DFT results

PdSn (P6/mmm) by DFT-LDA (remark: doubtful) → N(E) within ~0.2 eV of E$_F$ 0.561 states/eV per atom
GaBiO2 (C2/m) by GGA-PBEsol → calculated E$_{gap}$ 0.00 eV
MnCu3Te2Se2 (Cmm2) by SevenNet-l3i5 (machine-learned potential) → arithmetic mean of the Voigt and Reuss shear moduli 9.54 GPa, isotropic Young's modulus in the Voigt–Reuss–Hill (VRH) scheme 25.72 GPa, Poisson's ratio (Hill) 0.348, longitudinal sound velocity v$_l$ (polycrystalline) 2.642 km s⁻¹, transverse sound velocity v$_t$ of the polycrystalline aggregate 1.277 km s⁻¹, Debye temperature from elastic wave velocities 149.5 K
ordered AgSn$_{0.5}$Si$_{0.5}$Te$_2$ (P1), +1.5% [010] uniaxial strain by GGA-PBEsol (remark: doubtful: the gap is so narrow that the bands may be crossed or inverted) → calculated E$_{gap}$ 0.08 eV
Ta2MnS2Se4 (P3m1) by r2SCAN+rVV10 (remark: doubtful: the cells may be in different spin or electronic states, so their differences needn't come from the stated change) → density 6.763 g/cm³, average nearest-neighbor distance 2.532 Å, lattice constant a 3.434 Å, c-axis length 19.15 Å, mean distance d$_{avg}$ of the 6 nearest atoms from the Mn site 2.403 Å
C$_4$H$_{10}$N$_2$O$_4$ (Pccn), +2% (010) biaxial strain by rVV10 → elastic strain energy 0.568 meV per atom, direction-averaged in-plane stress σ$_{ip}$ (positive for tension) 0.532 GPa
CaYPd$_4$Si$_2$P$_2$ (P4mm), +3% [110] uniaxial strain by SCAN (remark: doubtful) → k (589 nm) 2.438
K$_3$Ag$_2$AuAs$_2$ (P2/c) by PET-OMat-S (machine-learned potential) → arithmetic mean of the Voigt and Reuss shear moduli 8.77 GPa, isotropic Young's modulus in the Voigt–Reuss–Hill (VRH) scheme 23.27 GPa, highest Γ-point phonon frequency of the simulation cell 222.4 cm-1, total-energy difference E − E(ordered C2/m) -0.048 meV per atom, Poisson's ratio (Hill) 0.326, longitudinal sound velocity v$_l$ (polycrystalline) 2.641 km s⁻¹
PtPd$_5$ (P$\bar{6}$2m) by EAM (force field) → mean atomic volume 14.8 A^3/atom
Ru$_4$CoNi$_3$ (Imm2) by PET-OMat-S (machine-learned potential) → mean atomic volume 12.4 A^3/atom
K$_2$NbVS$_4$ (P$\bar{6}$m2) by WC (remark: doubtful: the gap is so narrow that the bands may be inverted) → hole eff. mass (directional harmonic avg.) 0.664 m_e
BaNiPb$_2$ (Cmcm), +0.5% [100] uniaxial strain by HSE03 → N(E) within ~0.2 eV of E$_F$ 0.548 states/eV per atom, elastic strain energy 0.129 meV per atom, uniaxial stress (tension positive) 0.258 GPa
Te$_2$PtS$_6$ (C2/m), +1.5% [010] uniaxial strain by PET-MAD-S 1.6+D3(BJ) (machine-learned potential) → mean atomic volume 23.2 A^3/atom
Tl$_2$TaSCl$_5$ (I4mm) by GGA-PBEsol → hole eff. mass (directional harmonic avg.) 0.675 m_e
NbRu2CoAl2 (Pmma) by DFT-LDA → calculated E$_{gap}$ 0.00 eV
La$_2$Ni$_4$ZnGa$_3$ (P$\bar{4}$m2), +2.4% [110] uniaxial strain, lateral dimensions fixed by r2SCAN meta-GGA → N(E) within ~0.2 eV of E$_F$ 0.780 states/eV per atom, uniaxial stress (tension positive) 2.465 GPa